With r2SCAN+rVV10, we obtain for the band of the O-H stretch of hydrogen-bonded OH bonded to Si (the lower in wavenumber of 2 such; one mode per cell) at the reacting site after the step O-H* + HfCp(NMe2)3 → O-Hf(C5H5)(NMe2)2* + HNMe2 on low-cristobalite SiO2(101) (single-silanol coverage: 4.9 nm⁻²) (1.6 nm² cell) (remark: the product may have lower forms) an avg. bond length (stretching bonds) of 1.023 angstrom, a bond-parallel Cartesian force constant k_∥ between the two bonded atoms of 25.3 eV/Å² and a length of the H···N hydrogen bond of 1.65 angstrom.
Calculations on the band of the Si-H stretch of SiH bonded to three Si (one mode per cell) at the reacting site after the step N-H* + SiMe3(NMe2) → N-SiMe3* + HNMe2 on fully passivated Si(100)-2×1 with one NH2 on each dimer atom along one side of the row and one H on each along the other (1.2 nm² cell) with DFT-PBEsol (remark: the product may have lower forms) yield an avg. bond length (stretching bonds) of 1.509 angstrom.